Simulation summary

Compound & Symmetry & System & Functional & Result & expt. \\
\hline
La$_7$Ge$_2$As$_5$ & Cmmm, no. 65 & - & PBEsol, at 300 K with vibrations & V(300 K) from PBEsol including phonons 28.36 Å³/atom & - \\
NaOsCl6 & R-3 & - & r2SCAN+rVV10 & volume 24 Å³/atom & - \\
bismuth(III) chloride (BiCl$_3$) & Cmcm, no. 63 & - & DFT-r2SCAN & electron DOS mass 0.66 m0; lowest eigenvalue of the electron effective-mass tensor at the r2SCAN level 0.36 m0; effective electron mass m$_n$* in the direction of largest mass 1.63 m0; interband spacing to the next-higher band at the electron band edge 1.06 eV; density of states effective mass of holes m$_{dh}$ 9.47 m0; smallest principal effective mass of holes 1.43 m0 & - \\
potassium copper telluride K$_4$Cu$_2$Te$_5$ & Imm2, no. 44 & - & DFT-r2SCAN & ρ 4.26 g cm⁻³; E$_{hull}$ (compound itself excluded from the hull) 33 meV per atom; atomisation energy per atom 2.80 eV/atom; density of states at the Fermi energy 0.02 per eV per atom & - \\
cesium sodium lithium chloride CsNaLi$_3$Cl$_5$ & Pm, no. 6 & - & DFT-r2SCAN & largest squared coupling factor of the longitudinal thickness mode 29.4 %; maximum longitudinal piezoelectric constant e$_{33}$ 0.68 C m⁻²; largest transverse piezoelectric stress coefficient e$_{31}$,f of a film clamped in plane 0.95 C m⁻²; max. harvester FoM e$_{31}$,f²/ε 9.7 GPa; maximum thickness-shear electromechanical coupling coefficient k² 45.6 % & - \\
CoRuAl2 & Fm-3m & - & DFT-PBEsol & phonon-limited resistivity along the most conductive direction at 300 K 5.60 uOhm cm; resistivity anisotropy ρ$_{max}$/ρ$_{min}$ 1.00; 300 K nanowire resistivity for a square cross section 8 nm on a side 15.2 uOhm cm & - \\
baria (BaO) & R3m, no. 160 & - & r2SCAN, of the electrons alone, at long wavelengths & refractive index (RI) 1.987; birefringence 0.016 & BaO (cubic, Fm-3m): refractive index 1.9841 (single crystal, at 589 nm, 298 K) \\
hafnium tantalum nitride HfTa$_3$N$_6$ & C2/m, no. 12 & wavelength: 633, thickness: 10 & PBE, for the best-conducting or the mean polarisation & E$_{pl}$ of the lowest plasmon mode (best-conducting or average polarization) 1.31 eV & - \\
rubidium magnesium antimonide RbMgSb & P4/nmm, no. 129 & - & evGW0 & calculated band-gap energy 2.1 eV & - \\
Sr$_2$BiSbO$_6$ & R-3, no. 148 & - & DFT-r2SCAN & ρ 6.75 g cm⁻³; E$_{hull}$ (compound itself excluded from the hull) 19 meV per atom; atomisation energy per atom 4.77 eV/atom & - \\
calcium copper phosphide CaCuP & P6$_3$/mmc, no. 194 & - & DFT-r2SCAN & volume 18 Å³/atom & - \\
Ca$_2$TiSi$_3$O$_{10}$ & P-1, no. 2 & - & DFT-r2SCAN & calculated band-gap energy 3.4 eV & - \\
cesium copper selenide CsCu$_2$Se$_2$ & Pmm2, no. 25 & wavelength: 633, thickness: 10 & r2SCAN, for the best-conducting or the mean polarisation & E$_{pl}$ of the lowest plasmon mode (best-conducting or average polarization) 1.94 eV & - \\
barium tantalum copper arsenide Ba$_3$TaCuAs$_4$ & Pnma, no. 62 & - & DFT-HSE06 & volume 31 Å³/atom & - \\
ThRh2B2C & I4/mmm & - & DFT-r2SCAN & volume 13 Å³/atom & - \\
barium copper rhodium nitride Ba$_2$CuRhN$_2$ & Pmmm, no. 47 & - & DFT-PBEsol & magnetic moment per atom 0.0 Bohr magnetons per atom & - \\